DFT results

crystal, space group, theory, result
IrZrLa2As2O2, "P-4m2, No. 115", r²SCAN, atomic volume 19.5 Å^3/atom
Ni4CaGe6, "I-42m, No. 121", r²SCAN, imaginary dielectric function ε2 (interband only) at 0.5 eV 103; imaginary dielectric function ε2 (interband only) at 0.75 eV 48; imaginary dielectric function ε2 (interband only) at 1 eV 30; imaginary dielectric function ε2 (interband only) at 1.25 eV 21; imaginary dielectric function ε2 (interband only) at 1.5 eV 18; imaginary dielectric function ε2 (interband only) at 2 eV 24